DFT results

Compound; Case; Functional; Mean Born effective charge on Cd atoms [e]; Mean Born effective charge on Hf atoms [e]; Mean Born effective charge on O atoms [e]
P21/c HfO₂ with 6.25% of the cations replaced by Cd, charge-balanced by O vacancies at 3.12% site concentration; stress-free, one quasi-random Hf30Cd2O62 cell; r2SCAN+rVV10; 2.44; 5.09; -2.54